LAK on r²SCAN geometries run on amorphous phase of InGaZnO4 (270 K/ps quench), In atom (bonded to 5 O at 2.02 to 2.46 Å), defect-free, quenched sample 4 (remark: such values missed their lab check, which had only other elements; a learned potential made the glass) finished: quadrupole coupling C_Q of ¹¹⁵In = 310 MHz
ωB97X-D3(BJ) run on gaseous LuCl2, name: lutetium dichloride finished: Hirshfeld charge on the Lu atom = 0.60 e, Hirshfeld charge on each Cl atom = -0.30 e, Hirshfeld spin population on the Lu atom = 0.94, Hirshfeld spin population on each Cl atom = 0.03
r²SCAN on HSE06 geometries run on C [Fd-3m], vacancy of C next to a vacancy of C, charge 0, spin 1, about C2 symmetry, nucleus: C with 3 C at 1.49 to 1.51 Å, with the most spin, mean of 2 alike (remark: the ground state is unsure; may be spin-contaminated; in a test radical the isotropic part was over 25% off the all-electron value) finished: isotropic ¹³C hyperfine coupling a = 128 MHz, axial ¹³C hyperfine coupling b (A∥ = a + 2b) = 31.1 MHz
HSE06 ΔSCF run on SiO2 on Si0.5Ge0.5(001) strained to Si, mean line of the regular Si atoms inside the amorphous SiO2 in a stack (remark: one small model of the interface; the alloy is an ordered stand-in; includes this model's interface dipole) finished: core-level Si 2p binding energy (from the valence band maximum of Si0.5Ge0.5, calibrated to one measured line) = 103.86 eV
ωB97M-V//ωB97X-D3(BJ) run on loss of PH3 from gas-phase Fe(CO)4(PH3)⁺ to form Fe(CO)4⁺ (remark: not checked against measurements; far from the other functionals; the double hybrid and the other functionals disagree; a ground state's spin is unsure) finished: dissociation energy at 0 K = 1.32 eV
binary-encounter-Bethe (BEB) theory on Hartree-Fock orbitals with an ωB97M-V threshold run on gaseous WO2(NH2)2, name: diamidodioxotungsten (remark: not checked against measurements; Hartree-Fock's electronic state may differ from DFT's) finished: total electron-impact ionization cross section at 12 eV = 0.207 Å², total electron-impact ionization cross section at 15 eV = 0.926 Å², total electron-impact ionization cross section at 20 eV = 3.04 Å², total electron-impact ionization cross section at 30 eV = 6.59 Å², total electron-impact ionization cross section at 50 eV = 9.91 Å², total electron-impact ionization cross section at 70 eV = 11.0 Å²
PBEsol run on vanadium adatom on the silicon-terminated (10-10) face of C40-phase VSi2, top atoms shifted to the lowest form found in the cut's own cell (remark: not checked against measurements; its lowest form is Si vacancy plus Si adatom plus V adatom; uses lower magnetic states in which it wasn't relaxed; this form of the face wouldn't be stable in equilibrium) finished: effective formation energy (against the bulk, stoichiometric crystal at 300 °C) = 0.72 eV
DD-RSH-CAM run on rhombohedral molybdenum(IV) sulfide, Si interstitial (Si_i) (remark: a further charge may be stable; a lower state may be missing; this method missed its lab check) finished: highest stable charge = 2 e, lowest stable charge = 0.00 e
LC-ωPBE-D3(BJ)/SMD//B3LYP-D4 run on the aqueous cleavage of the Si-Si bond of Si(GeH3)2(OH)-SiH3 (a cluster model of SiGe) by water, 3 further explicit waters, in pure water, direct path with no adduct (remark: this method missed its lab check) finished: Gibbs energy of the reactant complex relative to the separated reactants (25 °C) = 12.1 kJ/mol, Gibbs energy of the first transition state relative to the separated reactants (Si-O forms, Si-Si breaks and H transfer, 25 °C) = 119.4 kJ/mol, Gibbs energy of the intermediate relative to the separated reactants (with the bond broken and a new group on the center, 25 °C) = 108.2 kJ/mol, Gibbs energy of the second transition state relative to the separated reactants (H transfer, 25 °C) = 110.6 kJ/mol, Gibbs energy of the product complex relative to the separated reactants (25 °C) = -65.2 kJ/mol
r²SCAN+SOC run on permingeatite (Cu3SbSe4), r2SCAN structure finished: mean Fermi velocity = 3.40 ×10⁵ m/s
r²SCAN-D4//PBE0-D3(BJ) run on gas-phase reaction Hf(MeCp)2Me(OMe) + HF → Hf(MeCp)MeF(OMe) + MeCpH (remark: not checked against measurements; the barrier from the reactants' complex may be much higher) finished: activation enthalpy at 298 K (one step, from separated reactants) = 24.7 kJ/mol
transition-state theory on optB88-vdW//r²SCAN+rVV10 run on amorphous SiO2 surface with an OH density of 4.1 nm⁻², reaction C2H3O2* + H2O → AcOH + OH* at a full inhibitor layer of acetic acid (bound by AcOH + OH* → C2H3O2* + H2O; 3.4 per nm²), 1.45 nm² cell, gas at 10 Pa (remark: r2SCAN+rVV10 missed its lab check on layers' densities and losses; one patch of a glass that a learned potential made; the saddle covers only part of the step; the slab has a lower form) finished: Arrhenius activation energy of the reaction from the adsorbed state (250 °C) = 0.50 eV, log10 of the rate constant of the reaction from the adsorbed state in s⁻¹ (250 °C) = 6.8, log10 of the reverse rate constant in s⁻¹ (250 °C) = 6.7, log10 of the reaction probability per collision (250 °C) = -4.5